Computed values

K5AgO2Se [P4/mmm]; HISS; lowest optical-branch frequency at the BZ center (negative for an imaginary mode) 64.45 cm⁻¹
Ca2SrBaP2O [I4mm, No. 107]; DFT (PBEsol); lowest optical-branch frequency at the BZ center (negative for an imaginary mode) 80.62 cm⁻¹
NiVCl4I2 [C2/m, No. 12]; rVV10; lowest optical-branch frequency at the BZ center (negative for an imaginary mode) 42.57 cm⁻¹
Zn4Mg3Si2 [P-62m, No. 189]; PET-OMAD-S (machine-learned potential); lowest optical-branch frequency at the BZ center (negative for an imaginary mode) 90.20 cm⁻¹
CdMoHf2 [P4/mmm, No. 123]; MACE-MPA-0 (machine-learned potential); lowest optical-branch frequency at the BZ center (negative for an imaginary mode) 67.96 cm⁻¹
In4P2AsSb [P3m1, No. 156]; optPBE-vdW; lowest optical-branch frequency at the BZ center (negative for an imaginary mode) 26.93 cm⁻¹
Zn3Ir5 [Cmmm, No. 65]; MACE-MPA-0 (machine-learned potential); lowest optical-branch frequency at the BZ center (negative for an imaginary mode) 37.88 cm⁻¹
gamma-ZrH, under biaxial strain of -0.8% in the (001) plane; DFT (r2SCAN); lowest optical-branch frequency at the BZ center (negative for an imaginary mode) 151.0 cm⁻¹